Computed values

Rb3LiAg2BiSb (space group Pm); r²SCAN; formation energy referenced to the Pm phases of Rb3LiAg2Bi2 and Rb3LiAg2Sb2 -0.738 meV atom⁻¹